Simulation summary

a-Si0.81La0.19OxNy (N/(N+O) = 0.18) by r²SCAN (remark: a learned potential made the glass) => formation energy -2.685 eV/atom
a-Zn0.76Mg0.24O by r2SCAN+rVV10 (remark: a learned potential made the glass) => mean Born charge (Mg) 1.97 e, mean Born charge (O) -2.00 e, mean Born charge (Zn) 2.01 e
amorphous Si90B10 oxynitride with 85% N by r2SCAN with HSE06's shift (remark: a learned potential made the glass) => computed Tauc gap 4.239 eV, refractive index at 633 nm 1.971
a-Ta0.51Ga0.49O2.01 by r2SCAN+rVV10 (remark: a learned potential made the glass) => density 6.560 g/cm³, Young's modulus 92.422 GPa, mean coordination of the cations 5.049, mean bond length 1.930 Å, formation energy -2.586 eV/atom
a-Si0.58Zn0.33Sr0.09O1.58 by r2SCAN+rVV10 (remark: a learned potential made the glass) => electronic dielectric constant 2.60, static dielectric constant 6.81
a-Ge32Se8Te60 by r2SCAN+rVV10 (remark: a learned potential made the glass; this method failed its lab check; its conductivities tend to be low) => Allen-Feldman thermal conductivity at 300 K 0.133 W/(m K), thermal diffusivity at 300 K 0.110 mm²/s
amorphous Ge43Sb23Se18Te16 by r2SCAN with HSE06's shift (remark: a learned potential made the glass; this method failed a lab check: Tauc gap, between like materials) => computed Tauc gap 0.405 eV
a-Ge7S50Sb33Se10 by r2SCAN+rVV10 (remark: a learned potential made the glass) => harmonic heat capacity (100 K) 0.226 J/(g K), harmonic heat capacity (150 K) 0.279 J/(g K), harmonic heat capacity (200 K) 0.308 J/(g K), harmonic heat capacity (250 K) 0.324 J/(g K), harmonic heat capacity (300 K) 0.334 J/(g K), harmonic heat capacity (400 K) 0.345 J/(g K)
a-Mg0.5Si0.5OxNy (N/(N+O) = 0.07) by a learned potential => density 2.685 g/cm³, number density 80.537 atoms/nm³, mean coordination of the cations 4.384
a-Hf0.72Al0.17Zr0.11O1.915 by r²SCAN (remark: a learned potential made the glass) => static dielectric constant 18.981
a-O0.6Ga0.4, interstitial N (N_i) by HSE06 (remark: this method missed its lab check; a learned potential made the glass; often inside a band) => standard deviation over sites of the vertical level above valence band (charge +1 to 0) 0.47 eV, standard deviation over sites of the vertical level above valence band (charge 0 to -1) 0.23 eV, standard deviation over sites of the vertical level above valence band (charge -2 to -3) 0.54 eV
amorphous Ti61Ge22Nb17 oxide by r2SCAN+rVV10 (remark: a learned potential made the glass) => mean Born charge (Ge) 4.04 e, mean Born charge (Nb) 6.12 e, mean Born charge (O) -2.41 e, mean Born charge (Ti) 5.10 e